1. aqueous-phase scission of the silicon–oxygen bond in Si(OH)F₂-OSiH₃ (a molecular model for SiO₂) by H₃PO₄, 3 additional explicit water molecules, 1 M etchant, associative mechanism: ωB97M-V/SMD//B3LYP-D4 (remark: this method missed its lab check) Gibbs free energy of the first intermediate (adduct) relative to the separated reactants at 25 °C 20.6 kJ mol⁻¹, Gibbs energy ΔG of the post-reactive complex relative to the reactants at infinite separation (25 °C) 28.4 kJ mol⁻¹